First-principles data

Q: What does RPBE//rev-vdW-DF2 give for the reaction Mo(N(CH3)2)3* → Mo(N(CH3)2)2* + N(CH3)2* on Mo/N-terminated β-Mo2N(001) (remark: this method puts whole depositions too far uphill)?
A: The surface reaction energy ΔE, each adsorbate in its own cell is 0.38 eV.

Task: estimate the ωB97M-V//ωB97X-D3(BJ) result for the gas-phase dissociative electron attachment e⁻ + Ge(tBu)Cl3 → GeCl3⁻ + tBu (remark: not checked against measurements).
Answer: E_th (thermochemical, 0 K) -0.75 eV

Q: What does r2SCAN give for an O atom (bonded to 3 In; 3.02 Å from the defect) at an O vacancy holding one H (charge +1; as H on metal; the missing O was bonded to 2 In and 1 Ga; nearest metals Ga at 2.0 Å, In at 2.4 Å, In at 2.7 Å, In at 3.1 Å and In at 3.3 Å) in amorphous In-Ga-Zn oxide (In:Ga:Zn = 10:1:1) (remark: such values missed their lab check; a learned potential made the glass)?
A: The ¹⁷O C_Q is 6.50 MHz and the electric-field-gradient (EFG) asymmetry η is 0.34.

Task: estimate the r2SCAN+rVV10 result for the reaction Ga(C2H5)3(g) → Ga(C2H5)2* + C2H5* (dissociative adsorption) at the two atoms of one dimer (bare As and bare As) on bare c(4×4)β-reconstructed GaAs(001) surface (dimer in the middle position of its block, in-plane cell area 1.28 nm²).
Answer: zero-point vibrational energy (ZPVE) correction to the barrier height, measured from the adsorbed state 0.01 eV, zero-point correction to E_TS, with the separated reactants as the zero of energy 0.02 eV, zero-point energy correction to the adsorption energy before reaction 0.01 eV and zero-point vibrational contribution to the energy of reaction, with the separated reactants as the zero of energy and the product as the final state 0.05 eV